Within SevenNet-0 (machine-learned potential), Al₅PNAsSb₂ (Cm) is found to have a formation energy from the elements of -0.36 eV/atom.